YBi16Mg7O48 (Fmmm) (no spin) was studied in r2SCANh, where its crystallographic density Dx equals 7.88 g/cm^3. Within r2SCAN meta-GGA, Pt2InSb (P-6m2) is found to have a bulk elastic modulus of 141 GPa. cubic Pd1 Sc2 (Fd-3m, cubic) was studied in r2SCAN+rVV10, where its E_form equals -0.7 eV per atom. Within the Wannier-Mott model (on r2SCAN's masses and permittivity), tetragonal Ga1 Se2 Tl1 (I4/mcm, tetragonal) (remark: by the Wannier-Mott model) is found to have a theoretical electron–hole binding energy counted in the optical gap E_opt of 0.04 eV. Within the study of doping limits (r2SCAN, against HSE06's band edges), tetragonal Mg1 O6 Ta2 (P42/mnm, tetragonal) is found to have an n-type doping limit (E_CBM − EF) of 0.13 eV and a p-type doping limit relative to the valence band maximum of 1.73 eV. Nb2Sb4O15 (P21) was studied in r2SCAN meta-GGA, where its crystallographic density Dx equals 4.90 g/cm^3, its energy relative to competing phases equals 136 meV per atom and its energy of cohesion equals 4.92 eV per atom. triclinic F48 Ga7 Re1 Ta8 (P1, triclinic) was studied in r2SCAN meta-GGA, where its crystallographic density Dx equals 4.93 g/cm^3, its energy relative to competing phases equals 123 meV per atom and its energy of cohesion equals 5.06 eV per atom. A neutral selenium vacancy defect in orthorhombic Cu2 Mg1 Se4 Sn1 (Pmn21, orthorhombic) was studied in r2SCAN meta-GGA, where its total magnetic moment difference (cell with one vacancy minus perfect cell) equals 0.00 μB.